Calculated properties

Formula	Space group	System	Functional	Remark	Result
Ba2LaRuO6	R-3, No. 148	(0001)-plane biaxial strain: -1.5%	HSE06	not the ground state	lowest optical phonon frequency at Γ (imaginary shown as negative) -48.96 cm⁻¹
VCu3	Fm-3m, No. 225	-	SevenNet-l3i5 (machine-learned potential)	-	lowest optical phonon frequency at Γ (imaginary shown as negative) 170.6 cm⁻¹
Li2Al2SeTe3	P3m1, No. 156	same cell size and shape as In2Al2SeTe3	rVV10	-	lowest optical phonon frequency at Γ (imaginary shown as negative) -91.66 cm⁻¹
Ti2PdNi3Al2	P-4m2, No. 115	under +1.5% shear between [001] and [100]	r2SCAN	-	lowest optical phonon frequency at Γ (imaginary shown as negative) 70.70 cm⁻¹
HfNb2AlC4	Pmmm	-	PET-OMAD-S (machine-learned potential)	-	lowest optical phonon frequency at Γ (imaginary shown as negative) 144.8 cm⁻¹
Bi4Te3O4	Amm2	-	r2SCAN	-	lowest optical phonon frequency at Γ (imaginary shown as negative) -69.12 cm⁻¹
RuB	P-6m2	-	r2SCAN	-	lowest optical phonon frequency at Γ (imaginary shown as negative) 534.2 cm⁻¹
SrSF	C2/m, No. 12	-	SOGGA	-	lowest optical phonon frequency at Γ (imaginary shown as negative) 95.02 cm⁻¹; ⟨ε∞⟩ 3.912; orientationally averaged refractive index in the long-wavelength limit 1.978